First-principles data

| Formula | Space group | Method | ΔH_f [eV/atom] |
|---|---|---|---|
| triclinic Na14Cd3Sb4O20 | P1 | r²SCAN | -1.71 |
| monoclinic Ca5Sn2As6 | P2/m | r²SCAN | -1.03 |
| cubic CsRb3V4F12 | Im-3m | r2SCAN+U | -3.06 |
| LiIn2SbTe2 | I-4m2 | r2SCAN+rVV10 | -0.56 |
| monoclinic Ca2ScSbN4 | P2/c | r2SCAN+rVV10 | -1.10 |
| cubic Sc6V26C27 | Pm-3m | r²SCAN | -0.55 |
| rhombohedral SrMgS2 | R-3m | r2SCAN+rVV10 | -2.02 |
| monoclinic Nb2Ni5Cu | Pm | r²SCAN | -0.23 |
| monoclinic Mg3HfTi5O3N6 | C2/m | r²SCAN | -2.23 |
| orthorhombic CaAcSi2 | Amm2 | r²SCAN | -0.60 |
| tetragonal Li2Mg3Ge2Se8 | P-4 | r²SCAN | -0.99 |
| Sr2ScGaSiO3 | P4/nmm | r2SCAN+rVV10 | -2.48 |
| tetragonal K3Cr2V2F13 | I4/mmm | r²SCAN | -3.04 |
| hexagonal W5CuC4 | P-6m2 | r²SCAN | 0.02 |
| rhombohedral Sc2BiSb | R-3m | r²SCAN | -0.98 |
| Sc3Mg12Si | P21/m | r²SCAN | -0.09 |
| orthorhombic Au17InAl18S36 | Amm2 | B3LYP | -0.93 |
| triclinic Ni11Fe2O14 | P-1 | r2SCAN+U | -1.29 |
| tetragonal Bi2O2Te | I4/mmm | r2SCAN+rVV10 | -1.02 |
| trigonal TiMn2Co4Sb3 | P3m1 | r²SCAN | -0.28 |
| cubic LaAgBiSb3O11 | P23 | r²SCAN | -1.75 |
| tetragonal Cu2MgO4 | I4_1/a | r²SCAN | -1.28 |
| triclinic MgMo3S4 | P1 | r2SCAN+rVV10 | -0.99 |
| triclinic Mo8NiP3 | P1 | r²SCAN | -0.35 |